GdY₃V₄O₁₆ in C222, #21 (T = 600 K) was studied in r2SCAN meta-GGA, where its cubic force at classical thermal amplitudes (% of harmonic) equals 19, its percent of heat-carrying phonon scattering due to four-phonon processes equals 13 and its coherences' conductivity κ_C as a percentage of total lattice thermal conductivity equals 21. Ba2Cu3VS6 in C2/c was studied in r2SCAN meta-GGA (remark: without LO-TO splitting), where its highest phonon wavenumber at q = 0 (without LO–TO splitting) equals 489 1/cm.